Simulation summary

DFT-r2SCAN run on Si2N2O (Cmc21), N on O's site next to O on N's site, charge 0 (remark: such values missed their lab check) finished: initial-state N 1s BE shift vs. pristine bulk (one atom, 1.4 Å from defect center) = -2.04 eV, initial-state O 1s BE shift vs. pristine bulk (one atom, 1.4 Å from defect center) = 2.04 eV, initial-state N 1s BE shift vs. pristine bulk (one atom, 2.4 Å from defect center) = -0.02 eV, initial-state N 1s BE shift vs. pristine bulk (one atom, 2.5 Å from defect center) = 0.04 eV, initial-state O 1s BE shift vs. pristine bulk (one atom, 2.6 Å from defect center) = 0.24 eV, initial-state N 1s BE shift vs. pristine bulk (one atom, 2.8 Å from defect center) = 0.22 eV
DFT-r2SCAN run on β-Si3N4 (P63/m), Hg on Si's site, charge -2 (remark: such values missed their lab check) finished: initial-state N 1s BE shift vs. pristine bulk (one atom at 2.1 Å from the defect center, lower-valued of 2 distinct environments there) = -2.34 eV, nitrogen 1s initial-state chemical shift in binding energy, referenced to the perfect lattice and averaged over the 2 atoms in the higher-valued of 2 distinct sets lying 2.1 Å from the centre of the defect = -2.24 eV, initial-state N 1s BE shift vs. pristine bulk (one atom, 2.2 Å from defect center) = -2.34 eV, initial-state N 1s BE shift vs. pristine bulk (one atom, 3.1 Å from defect center) = -0.87 eV, initial-state N 1s BE shift vs. pristine bulk (one atom, 3.2 Å from defect center) = -0.82 eV, initial-state N 1s BE shift vs. pristine bulk (one atom, 3.4 Å from defect center) = -0.81 eV
DFT-r2SCAN run on gallium mononitride (GaN), gallium-site niobium, charge state +2 (remark: such values missed their lab check) finished: initial-state N 1s core-level binding energy shift relative to the pristine crystal, averaged over 3 atoms at 1.9 Å from the defect center (lower value of 2 inequivalent site types at that distance) = 1.32 eV, initial-state N 1s core-level shift (CLS, binding-energy scale) from pristine bulk for one atom in the shell 1.9 Å from the defect center, higher in value of the shell's 2 site classes = 1.39 eV, initial-state N 1s BE shift vs. pristine bulk (one atom, 3.2 Å from defect center) = 0.91 eV
DFT-r2SCAN run on aluminium nitride (AlN), aluminum-site strontium, charge state -1 (remark: such values missed their lab check) finished: N 1s binding-energy shift from the defect-free crystal in the initial-state approximation (average of 3 atoms 2.3 Å from the defect center) = -1.57 eV, initial-state N 1s BE shift vs. pristine bulk (one atom, 2.4 Å from defect center) = -1.15 eV, initial-state N 1s BE shift vs. pristine bulk (one atom, 3.0 Å from defect center) = -0.12 eV
DFT-r2SCAN run on hexagonal boron nitride, missing boron atom, at the experimental lattice parameters, charge state -3 (remark: such values missed their lab check) finished: initial-state N 1s BE shift vs. pristine bulk (one atom, 1.8 Å from defect center) = -3.64 eV, N 1s binding-energy shift from the defect-free crystal in the initial-state approximation (average of 2 atoms 1.9 Å from the defect center) = -3.83 eV, initial-state N 1s BE shift vs. pristine bulk (one atom at 2.8 Å from the defect center, lower-valued of 2 distinct environments there) = -3.69 eV, nitrogen 1s initial-state chemical shift in binding energy, referenced to the perfect lattice and averaged over the 2 atoms in the higher-valued of 2 distinct sets lying 2.8 Å from the centre of the defect = -2.18 eV, initial-state N 1s BE shift vs. pristine bulk (one atom, 2.9 Å from defect center) = -2.65 eV, initial-state N 1s core-level binding energy shift relative to the pristine crystal, averaged over 2 atoms at 3.9 Å from the defect center (lower value of 2 inequivalent site types at that distance) = -2.85 eV